First-principles data

Crystal	Space group	Theory	Remark	Lowest plasmon energy (best-conducting or mean polarization) [eV]
Al1 Cd2 Li2	R$\bar{3}$m, No. 166	r²SCAN, for the best-conducting or the mean polarisation	above a zero of ε1 at 1.12 eV that is too damped to count	9.82